{"formula": "Cu2MgSe2(11-20)", "sg": "R-3m", "case": "film thickness 7.8 Å", "xc": "r²SCAN+D3(BJ)-ATM", "surface energy γ [J/m2]": 0.65}
{"formula": "Mg2HgZn3Te6", "sg": "P3m1", "case": "As substituting for Te (site 1 of 6), 1 in 18", "xc": "HLE16", "theoretical largest gap near EF [eV]": 1.336, "theoretical energy gap between occupied and unoccupied states [eV]": 0.000}
{"formula": "FeRuTi6", "case": "(100) slab, ~11 Å slab cut parallel to {110} of the tetragonal parent structure, with Co occupying the outermost Fe sites", "xc": "HSE06", "average DOS within approximately ±0.2 eV of the Fermi level [states/eV per atom]": 0.742}
{"formula": "MgSc2Zn", "sg": "P4/mmm", "case": "(110) surface, 7.0 Å film", "xc": "r²SCAN", "surface energy γ [J/m2]": 1.27}
{"formula": "IrCs2ClBr5", "sg": "I4mm", "case": "neutral Cs vacancy, 36-atom simulation cell", "xc": "PBEsol", "average DOS within approximately ±0.4 eV of the Fermi level [states/eV per atom]": 0.720, "spin polarisation near the Fermi level [%]": -32.22, "total magnetic moment per cell [Bohr magnetons]": 4.957, "maximum site-projected spin moment [Bohr magnetons]": 0.623}
{"formula": "Pb3SSe2(010)", "sg": "P21/m", "case": "film thickness 6.4 Å", "xc": "PBEsol", "VBM depth below vacuum [eV]": 4.52}
{"formula": "Nb4Sn3", "sg": "I4/mmm", "case": "(101) surface, 3.5 Å film", "xc": "r²SCAN", "surface energy γ [J/m2]": 1.69}
{"formula": "NbMoSi", "sg": "P-62m", "xc": "HSE06", "average DOS within approximately ±0.4 eV of the Fermi level [states/eV per atom]": 0.303}